rigid-ion Morse (force field) run on Mg₆ZnO₇ [R3̄m] finished: polycrystalline shear modulus in the Voigt-Reuss-Hill approximation = 102.4 GPa, VRH Young's modulus = 256.2 GPa, elastic stiffness constant C11 = 310.3 GPa, elastic stiffness constant C12 = 104.0 GPa, elastic stiffness constant C13 = 99.53 GPa, elastic stiffness constant C33 = 314.8 GPa